First-principles data

Mg4SiGe (R-3m, #166), under biaxial strain of +0.8% in the (0001) plane / GGA-PBE / strain component in the direction normal to (0001): -0.330 %
orthorhombic SiSe2, (001) in-plane biaxial strain of +1.5%, no out-of-plane cell relaxation / HSE06@PBE / theoretical minimum direct band gap: 2.914 eV